- Cu3Ni3Se8 (R-3m): r2SCAN DOS(E_F) 0.55 per eV per atom
- Y₈NiSe₄S₃ (R-3m): r2SCAN DOS(E_F) 0.33 per eV per atom
- Mn₃Si (Pmm2): r2SCAN DOS(E_F) 0.64 per eV per atom
- Sc₄AuGaC₂ (P-6m2): r2SCAN DOS(E_F) 0.50 per eV per atom
- SrNi₂Cu (R3m): r2SCAN DOS(E_F) 0.54 per eV per atom
- Y₆Ni₂Ru (Immm): r2SCAN DOS(E_F) 0.91 per eV per atom
- Fe₂Ni₃Pd₂ (C2/m): r2SCAN DOS(E_F) 0.72 per eV per atom
- CaCuAuP (P4/nmm): r2SCAN DOS(E_F) 0.35 per eV per atom
- TiNb₄In (Cmmm): r2SCAN DOS(E_F) 0.74 per eV per atom
- Mn₂Ta₉S₆ (P-62m): r2SCAN DOS(E_F) 0.52 per eV per atom
- Sc₂GeP (R-3m): r2SCAN DOS(E_F) 0.35 per eV per atom
- Sc₈Ru₂Au (Imm2): r2SCAN DOS(E_F) 0.71 per eV per atom
- Pd₈Sn₂Sb (Immm): r2SCAN DOS(E_F) 0.39 per eV per atom
- Sr4InGa2 (R-3m): r2SCAN DOS(E_F) 0.47 per eV per atom
- Y₂Se₅ (Cmcm): r2SCAN+rVV10 DOS(E_F) 0.14 per eV per atom
- Fe₄Zn (I4/m): r2SCAN DOS(E_F) 0.57 per eV per atom